| formula | space group | system | functional | remark | result |
|---|---|---|---|---|---|
| Rh$_5$Co | P4/mmm, no. 123 | - | r2SCAN | doubtful | formation energy 0.01 eV/atom |
| InSc$_3$N$_2$As$_2$ | P3m1, no. 156 | - | PBEsol | - | V/N 20.0 Å³/atom |
| YLuAt$_6$ | Amm2, no. 38 | - | r2SCAN+rVV10 | doubtful: it includes the strain energy of another functional's geometry | formation energy -1.53 eV/atom |
| Ca2AgAs | Fm-3m | - | MS2 | - | V/N 24.0 Å³/atom |
| In$_4$NP$_2$As | Cm, no. 8 | - | optB88-vdW | doubtful: it includes the strain energy of another functional's geometry | formation energy -0.07 eV/atom |
| K2PbHfTe4 | P2/m | - | r2SCAN | - | computed smallest direct gap 0.708 eV |
| Bi12SnO20 | I23 | -1.2% uniaxial strain along [111] | r2SCAN | - | strain energy per atom 0.518 meV per atom; uniaxial stress (tension positive) -0.843 GPa |
| Cd$_2$HfO$_4$ | C2/m, no. 12 | +2.25% (001) biaxial strain | HSE06+BSE | - | BSE refractive index at 589 nm 2.210 |
| Cs$_4$Mg$_2$Cd$_2$As$_3$P | Fmm2, no. 42 | - | DSH | - | computed VBM–CBM gap 1.66 eV |
| PbMoF$_6$ | R$\bar{3}$, no. 148 | - | BEEF-vdW | doubtful: it includes the strain energy of another functional's geometry | formation energy -2.53 eV/atom |
| LiBaAs | P$\bar{6}$m2, no. 187 | - | PBEsol | - | minimum optical phonon frequency ω$_{min}$ at the Γ point (imaginary modes negative) 78.42 cm^-1; isotropic average of the lattice thermal conductivity tensor at 300 K 3.313 W/(m·K); 300 K lattice thermal conductivity (LTC) transverse to the c axis 3.183 W/(m·K); c-axis κ$_{lat}$ at 300 K 3.573 W/(m·K); Tr(κ$_L$)/3 at 300 K with zero isotopic mass variance 3.336 W/(m·K) |
| Sc5FePo6 | P-31m | - | r2SCAN | not the ground state | formation energy -0.79 eV/atom |